First-principles data

Crystal	System	Theory	Remark	Result
polar orthorhombic ZrO₂ with Sn substituting for 12.5% of the cations	stress-free, one quasi-random Zr28Sn4O64 cell, single domain, axis 1 the long one and 3 along the polarization as counted from fluorite	PBEsol	not checked against measurements	elastic constant C11 279 GPa; elastic constant C22 358 GPa; elastic constant C33 342 GPa; elastic constant C23 110 GPa; elastic constant C13 67 GPa; elastic constant C12 109 GPa
wurtzite Al₀.₇₅Sc₀.₂₅N containing 8.33 at.% gallium relative to total cations	(0001) film at +2% biaxial strain, one quasi-random Al32Sc12Ga4N48 cell, single domain	PBEsol	not checked against measurements	elastic constant C11 290 GPa; elastic constant C12 129 GPa; elastic constant C13 123 GPa; elastic constant C33 183 GPa; elastic constant C44 107 GPa
lithium- and zirconium-codoped wurtzite GaN, with 12.5% and 25% of cation sites occupied, respectively	stress-free, one quasi-random Ga30Zr12Li6N48 cell, single domain	LDA	not checked against measurements	elastic constant C11 251 GPa; elastic constant C12 125 GPa; elastic constant C13 109 GPa; elastic constant C33 179 GPa; elastic constant C44 72 GPa
magnesium- and zirconium-codoped wurtzite GaN, with 25% and 25% of cation sites occupied, respectively	stress-free, one quasi-random Ga24Mg12Zr12N48 cell, single domain	r2SCAN	not checked against measurements	elastic constant C11 251 GPa; elastic constant C12 125 GPa; elastic constant C13 112 GPa; elastic constant C33 175 GPa; elastic constant C44 75 GPa
vacancy-compensated Cd-doped Pca2₁ HfO₂, Cd on 3.12% of cation sites and vacancies on 1.56% of O sites	stress-free, one quasi-random Hf31CdO63 cell, single domain, axis 1 the long one and 3 along the polarization as counted from fluorite	r2SCAN	not checked against measurements	elastic constant C11 374 GPa; elastic constant C22 397 GPa; elastic constant C33 398 GPa; elastic constant C23 131 GPa; elastic constant C13 113 GPa; elastic constant C12 144 GPa
wurtzite GaN containing 41.7 at.% gadolinium relative to total cations	stress-free, one quasi-random Ga28Gd20N48 cell, single domain	HSE06	not checked against measurements	elastic constant C11 204 GPa; elastic constant C12 109 GPa; elastic constant C13 111 GPa; elastic constant C33 196 GPa; elastic constant C44 54 GPa
magnesium- and germanium-codoped wurtzite AlN, with 25% and 25% of cation sites occupied, respectively	stress-free, one quasi-random Al24Mg12Ge12N48 cell, single domain	HSE06	not checked against measurements	elastic constant C11 337 GPa; elastic constant C12 123 GPa; elastic constant C13 98 GPa; elastic constant C33 327 GPa; elastic constant C44 102 GPa
polar Pca2₁ phase of HfO₂ with 6.25 cat.% Sc and F on 3.12% of anion sites	stress-free, one quasi-random Hf30Sc2O62F2 cell, single domain, axis 1 the long one and 3 along the polarization as counted from fluorite	r2SCAN+rVV10	not checked against measurements	elastic constant C11 403 GPa; elastic constant C22 408 GPa; elastic constant C33 403 GPa; elastic constant C23 133 GPa; elastic constant C13 116 GPa; elastic constant C12 154 GPa
Al,Si-codoped polar orthorhombic (Pca2_1) Hf₀.₅Zr₀.₅O₂ with Al on 6.25% and Si on 3.12% of the cation sites and compensating vacancies on 1.56% of the O sites	stress-free, one quasi-random Zr15Hf14Al2SiO63 cell, single domain, axis 1 the long one and 3 along the polarization as counted from fluorite	LDA	not checked against measurements	elastic constant C11 338 GPa; elastic constant C22 397 GPa; elastic constant C33 410 GPa; elastic constant C23 145 GPa; elastic constant C13 118 GPa; elastic constant C12 138 GPa
vacancy-compensated Er-doped Pca2₁ Hf₀.₅Zr₀.₅O₂, Er on 18.8% of cation sites and vacancies on 4.69% of O sites	stress-free, one quasi-random Hf13Zr13Er6O61 cell, single domain, axis 1 the long one and 3 along the polarization as counted from fluorite	r2SCAN	not checked against measurements; the polar phase is strongly distorted; a more distorted form of the stress-free polar phase is lower	elastic constant C11 336 GPa; elastic constant C22 380 GPa; elastic constant C33 370 GPa; elastic constant C23 125 GPa; elastic constant C13 102 GPa; elastic constant C12 132 GPa
zinc- and tin-codoped wurtzite AlN, with 12.5% and 12.5% of cation sites occupied, respectively	stress-free, one quasi-random Al36Zn6Sn6N48 cell, single domain	r2SCAN+rVV10	not checked against measurements	elastic constant C11 356 GPa; elastic constant C12 134 GPa; elastic constant C13 105 GPa; elastic constant C33 344 GPa; elastic constant C44 99 GPa
zinc- and titanium-codoped wurtzite AlN, with 8.33% and 8.33% of cation sites occupied, respectively	(0001) film at +3% biaxial strain, one quasi-random Al40Zn4Ti4N48 cell, single domain	r2SCAN	not checked against measurements	elastic constant C11 324 GPa; elastic constant C12 104 GPa; elastic constant C13 109 GPa; elastic constant C33 246 GPa; elastic constant C44 121 GPa